Task: estimate the DFT-r2SCAN result for the Ca3Al2N4(100) surface (C2/c).
Answer: E_surf 1.14 J m⁻²

Q: What does DFT-r2SCAN give for the BaTb2PdO5(111) surface (P4/mbm) (remark: may be polar)?
A: The E_surf is 1.56 J m⁻².

Task: estimate the DFT-r2SCAN result for the Co15B16As(100) surface (Cm).
Answer: E_surf 1.70 J m⁻²

Task: estimate the r2SCAN+rVV10 result for the (311) surface of Hf4Cd2N (Fd-3m).
Answer: E_surf 1.88 J m⁻²

Q: What does DFT-r2SCAN give for the (311) surface of Zr3Cd3O (Fd-3m)?
A: The E_surf is 1.32 J m⁻².

Task: estimate the DFT-r2SCAN result for the Sc3In5(010) surface (Cmmm).
Answer: E_surf 1.00 J m⁻²

Task: estimate the DFT-r2SCAN result for the SrIr4Ge6(001) surface (I-42m).
Answer: E_surf 1.32 J m⁻²

Task: estimate the DFT-r2SCAN result for the Ac7Rh5(001) surface (C2/m).
Answer: E_surf 0.67 J m⁻²

Q: What does DFT-r2SCAN give for the Ag2InBO4(101) surface (I-4)?
A: The E_surf is 0.54 J m⁻².

Q: What does DFT-r2SCAN give for the (100) surface of La2(CN2)3 (C2/m)?
A: The E_surf is 0.43 J m⁻².

Q: What does r2SCAN+rVV10 give for the rhombohedral BiFeO3(10-14) surface (R3c)?
A: The E_surf is 1.21 J m⁻².

Task: estimate the r2SCAN+rVV10 result for the LaGaSn(10-11) surface (P3m1).
Answer: E_surf 1.00 J m⁻²

Q: What does DFT-r2SCAN give for a (100) slab of BaLaCuO2(BO3) (P4bm)?
A: The E_surf is 1.02 J m⁻².

Task: estimate the DFT-PBEsol result for the (11-21) surface of Cu2ZrSn (P63/mmc).
Answer: E_surf 1.64 J m⁻²

Task: estimate the r2SCAN+rVV10 result for the SrGeSe2(100) surface (Pmc2_1).
Answer: E_surf 0.55 J m⁻²

Task: estimate the r2SCAN+rVV10 result for the Ag2Ga2Te3Se(11-1) surface (C2).
Answer: E_surf 0.41 J m⁻²

Task: estimate the DFT-r2SCAN result for the Nb5W4(310) surface (I4/mmm).
Answer: E_surf 3.10 J m⁻²

Q: What does DFT-r2SCAN give for the Sc2CuGa3(101) surface (Pmm2)?
A: The E_surf is 1.37 J m⁻².

Q: What does DFT-r2SCAN give for the NiAs-type NiBi(10-11) surface (P6_3/mmc) (no spin)?
A: The E_surf is 0.83 J m⁻².

Q: What does DFT-r2SCAN give for the (001) surface of CuAlO(AsO4) (P21/c)?
A: The E_surf is 0.85 J m⁻².

Task: estimate the DFT-r2SCAN result for the (103) surface of YCuAs2 (P4/nmm).
Answer: E_surf 0.99 J m⁻²

Q: What does r2SCAN+rVV10 give for the Ag4SnSe5(112) surface (I4/m)?
A: The E_surf is 0.59 J m⁻².

Task: estimate the DFT-r2SCAN result for the ScZr3N4(201) surface (Cmmm).
Answer: E_surf 1.57 J m⁻²

Task: estimate the DFT-r2SCAN result for the (211) surface of inverse spinel Zn2SnO4 (Imma).
Answer: E_surf 1.25 J m⁻²